DFT results

| crystal | space group | case | theory | remark | result |
|---|---|---|---|---|---|
| monoclinic Mg2CdBeS4 | Cm | - | PBEsol | - | formation energy per atom -1.07 eV atom⁻¹ |
| HfGeO4 | R-3m | - | MACE-MPA-0 (machine-learned potential) | - | wavenumber of the lowest-lying optical phonon at the Brillouin zone centre (negative if imaginary) -83.73 cm⁻¹ |
| β-NiZn | Pm-3m | - | PBEsol | - | electronic DOS in a window of about ±0.2 eV centered on the Fermi energy 0.581 states/eV per atom; mean Fermi velocity ⟨vF⟩ 4.810 10⁵ m/s |
| monoclinic YScIn2N4 | Cm | - | vdW-DF-cx | - | hole conductivity effective mass (directional harmonic mean) 0.565 mₑ |
| orthorhombic V9Au2Al | Pmmm | - | PBE | - | formation energy per atom -0.10 eV atom⁻¹ |
| orthorhombic ordered Mg2Hf0.5Ti0.5S4 | P2221 | - | MS2 | - | calculated electronic band gap 1.42 eV |
| hexagonal TaCr5N6 | P-6m2 | - | PW91 | - | electronic DOS in a window of about ±0.4 eV centered on the Fermi energy 0.682 states/eV per atom |
| tetragonal ordered SrHf0.5Zr0.5O3 | P4/mmm | lattice parameters set to Sr2HfTiO6 values | PBEsol | - | ⟨dNN⟩ 2.162 Å; average distance from the Zr site to its 6 nearest neighbors 2.005 Å |
| CSi3 | P3m1 | -1.2% biaxial strain in the (0001) plane | Tersoff (force field) | - | volume 14.4 Å^3/atom |
| WMo2Re2S10 | - | sheet, +1.2% biaxial strain in its plane | AM05 | - | VBM depth below vacuum 4.73 eV |
| NbRuCN | P3m1 | - | MACE-MPA-0 (machine-learned potential) | - | wavenumber of the lowest-lying optical phonon at the Brillouin zone centre (negative if imaginary) 51.56 cm⁻¹ |
| BiSbSe3 | - | freestanding sheet, isotropic in-plane strain of +1.2% | r²SCAN | doubtful | VBM depth below vacuum 6.01 eV |